Computed values

| Formula | Symmetry | System | Functional | Remark | Result |
|---|---|---|---|---|---|
| Si-I | - | substitutional aluminum atom next to a substitutional zinc atom, charge 0, spin 1/2, about Cs symmetry, nucleus: Si with 4 Si at 2.35 to 2.36 Å, 2.35 Å from the atom with the most spin, mean of 2 alike | DD-PBE0 on HSE06 geometries | the cell is far too small for this state | Voronoi spin population of the atom 0.024 electrons |
| 4H-SiC | #186 | nitrogen replacing carbon next to nitrogen in an interstitial position, 4H polytype, charge +1, spin 1/2, on the quasi-cubic site of C, about Cs symmetry, nucleus: Si with 1 N at 1.72 Å and 3 C at 1.84 to 1.90 Å, 2.51 Å from the atom with the most spin | DFT-HSE06 | - | Voronoi spin population of the atom 0.022 electrons; integrated s spin density inside the atomic PAW sphere 0.008 electrons; p-orbital spin population in the atom's PAW sphere 0.009 electrons; d-orbital spin population in the atom's PAW sphere 0.008 electrons |
| monoclinic HfO2 | P21/c | interstitial H next to interstitial O, charge 0, spin 1/2, about C1 symmetry, nucleus: Hf with 7 O at 2.03 to 2.26 Å, 2.19 Å from the atom with the most spin | PBEsol on HSE06 geometries | this charge is never the stable one | Voronoi spin population of the atom -0.009 electrons |